DFT results

## DyWO₄Br (P-1, triclinic)
DFT (r2SCAN) results
effective electron mass at 23° to the [1−11] direction: 1.3 mₑ
electron eff. mass (19° off the (100) normal): 1.8 mₑ
effective electron mass at 9° to the [011] direction: 2.1 mₑ

## C12H24N6O6S4 (P-1)
r²SCAN+rVV10 results
electron effective mass at 15° from the normal to the ac plane: 1.7 mₑ
effective electron mass at 8° to the a direction: 8.9 mₑ

## C₁₆H₁₈CuN₄O₁₂ (P-1, triclinic)
r²SCAN+rVV10 results
effective electron mass at 12° to the [110] direction: 2.4 mₑ
effective electron mass at 11° to the [1−10] direction: 3.5 mₑ
electron m* at 2° relative to the a–b plane normal: 23 mₑ

## Hf₂N₂Te (Immm, orthorhombic)
DFT (r2SCAN) results
effective mass of electrons along the crystallographic b axis: 0.30 mₑ
electron effective mass along [100]: 0.32 mₑ

## RaSrSiS₄ (P2₁/m, monoclinic)
r²SCAN+rVV10 results
electron effective mass me* at 6° from c: 0.55 mₑ
electron eff. mass (6° off the (100) normal): 1.2 mₑ
effective mass of electrons along the crystallographic b axis: 2.1 mₑ

## AgAsP2Se6 (R-3)
r²SCAN+rVV10 results
me* (∥ ab): 0.78 mₑ
electron effective mass along the c axis: 4.7 mₑ

## Rb₃HS (P-1, triclinic)
r²SCAN+rVV10 results
effective electron mass at 16° to the a direction: 0.60 mₑ
effective electron mass at 14° to the [110] direction: 1.1 mₑ
electron m* at 2° relative to the a–b plane normal: 4.7 mₑ

## NaAg2CrBr6 (R3)
r²SCAN+U+rVV10 results
me* (∥ ab): 3.2 mₑ
electron effective mass along the c axis: 3.0 mₑ

## La4N2SeS2 (C2/m)
r²SCAN+rVV10 results
effective mass of electrons along the crystallographic b axis: 0.45 mₑ
electron effective mass along the c axis: 0.83 mₑ
electron effective mass perpendicular to the bc plane: 11 mₑ

## BS₂ (boron disulfide) (P2₁/c, monoclinic)
r²SCAN+rVV10 results
effective mass of electrons along the crystallographic b axis: 0.72 mₑ
electron eff. mass (8° off the (100) normal): 2.0 mₑ
electron effective mass me* at 8° from c: 3.5 mₑ

## Cs3Tl2InCl6 (C2/m)
r²SCAN+rVV10 results
electron effective mass along [100]: 0.48 mₑ
effective mass of electrons along the crystallographic b axis: 0.48 mₑ
electron effective mass perpendicular to the ab plane: 0.63 mₑ

## RbLiMnSe₂ (I-4m2, tetragonal)
r²SCAN+rVV10 results
me* (∥ ab): 1.1 mₑ
electron effective mass along the c axis: 5.8 mₑ